According to r²SCAN+rVV10, a (10-10) slab of Sr2NiCu [P6_3/mmc, #194] (film thickness 10.8 Å) has a density of states within about 0.2 eV of the Fermi level of 0.575 states/eV per atom.
At the DFT-LDA level, Mg5NiZn4 [P4/mmm, #123] shows a density of states within about 0.2 eV of the Fermi level of 0.340 states/eV per atom.
According to OFR2, PtPd4Ni4 [I4/mmm, #139] has a density of states within about 0.2 eV of the Fermi level of 1.371 states/eV per atom, a spin polarisation near the Fermi level of -73.37 % and a largest spin moment on one atom of 0.829 μB.
At the r2SCAN meta-GGA level, Ga2AsSb [P2_1, #4] shows a density of states within about 0.2 eV of the Fermi level of 0.363 states/eV per atom.